Computed values

formula	space group	system	theory	result
FeBa<sub>2</sub>O<sub>4</sub>	P2<sub>1</sub>/c	-	r²SCAN	calculated density 5.54 g/cm^3; E<sub>hull</sub> (compound itself excluded from the hull) 13 meV atom⁻¹; atomisation energy per atom 5.31 eV/atom
InFe<sub>4</sub>	I4/m	(100) surface plane	RPBE	E<sub>ads</sub>(O) from RPBE -0.43 eV; E<sub>ads</sub>(C) from RPBE 1.74 eV; RPBE adsorption energy of C relative to that of O 2.167 eV